First-principles data

CaAt2 in P-3m1, +1% biaxial strain in the (0001) plane by r²SCAN+D3(BJ) -> hole effective mass (harmonic mean over directions) 0.550 mₑ, elastic strain energy 0.825 meV per atom, mean in-plane stress σ∥ (positive = tensile) 0.317 GPa
calcium thioaluminate in I422, tetragonal, [100] axis strained uniaxially by +0.8% by r2SCAN meta-GGA -> hole effective mass (harmonic mean over directions) 1.161 mₑ, elastic strain energy 0.124 meV per atom, axial stress under uniaxial loading (tensile positive) 0.291 GPa
C7H3F2As in P2_1/m, monoclinic, 4 GPa by rVV10 (remark: doubtful: the cell isn't fully relaxed) -> hole effective mass (harmonic mean over directions) 1.891 mₑ
Al6AsP2Sb3 in P3m1, trigonal by TASK -> hole effective mass (harmonic mean over directions) 0.323 mₑ
Cs2TaOI5 in I4mm by DFT (PBEsol) -> hole effective mass (harmonic mean over directions) 0.725 mₑ
Hg2MgTe6Zn3 in Pmm2, orthorhombic, 3 GPa by PBEsol+D3 -> hole effective mass (harmonic mean over directions) 0.195 mₑ
InAlSe2 in I-42d, at 1 GPa by WC -> hole effective mass (harmonic mean over directions) 0.430 mₑ
strontium aluminum niobate in C2/m, monoclinic by r2SCAN meta-GGA (remark: doubtful) -> hole effective mass (harmonic mean over directions) 1.289 mₑ
BaLaO6I in P312 by PBEsol+D3(BJ) -> hole effective mass (harmonic mean over directions) 1.418 mₑ
Ne in Im-3m by DFT-LDA (remark: doubtful) -> hole effective mass (harmonic mean over directions) 3.638 mₑ
GeO6PbTe in P-6c2, hexagonal, at the lattice parameters of BaGeTeO6 by mBJ -> hole effective mass (harmonic mean over directions) 0.795 mₑ
BaHfO8Sb2 in C2/m, monoclinic, (001) in-plane biaxial strain of -0.75% by DFT-LDA (remark: doubtful) -> hole effective mass (harmonic mean over directions) 3.084 mₑ
C2H6Cl5SeTa in Cmc21, -1% biaxial strain in the (001) plane by r²SCAN+D3(BJ) -> hole effective mass (harmonic mean over directions) 3.939 mₑ, elastic strain energy 0.219 meV per atom, mean in-plane stress σ∥ (positive = tensile) -0.217 GPa
C3H6MoN2O6 in P2_1/m, monoclinic, 3 GPa by rVV10 (remark: doubtful) -> hole effective mass (harmonic mean over directions) 3.818 mₑ
CaN2Ti in P3m1, trigonal by rVV10 -> hole effective mass (harmonic mean over directions) 0.714 mₑ
HfO8PbSi2 in P3, trigonal by DFT (PBEsol) (remark: doubtful) -> hole effective mass (harmonic mean over directions) 3.386 mₑ
C10H12O8 in P-1, triclinic, 6 GPa by r²SCAN+D3(BJ) -> hole effective mass (harmonic mean over directions) 3.116 mₑ
MgAlNO in Pmc21 by DFT (PBEsol) -> hole effective mass (harmonic mean over directions) 1.424 mₑ
Cs2KRbMg2Cd2Sb4 in Fmm2, +1.2% uniaxial strain along [100] by LAK -> hole effective mass (harmonic mean over directions) 0.412 mₑ
hexagonal diamond silicon, shear strain of +1.5% between the [11-20] and [0001] directions by GFN1-xTB (tight binding) -> hole effective mass (harmonic mean over directions) 0.377 mₑ, elastic strain energy 0.536 meV per atom, shear stress 0.520 GPa; vs lab value: unstrained Si (phase not stated): hole mass 0.16 m_e (lowest hole mass)
N2ScY in C2/m, monoclinic by r2SCAN meta-GGA -> hole effective mass (harmonic mean over directions) 0.373 mₑ, energy relative to the C2 ordering -0.383 meV per atom
Na2PSe4Tl in I-42m, tetragonal by HSE06 hybrid DFT (remark: doubtful) -> hole effective mass (harmonic mean over directions) 0.708 mₑ
CaI2O6 in C2/c, monoclinic by DFT (PBEsol) (remark: doubtful) -> hole effective mass (harmonic mean over directions) 1.958 mₑ
Al3In2N5 in Immm, orthorhombic by r2SCAN meta-GGA -> hole effective mass (harmonic mean over directions) 0.604 mₑ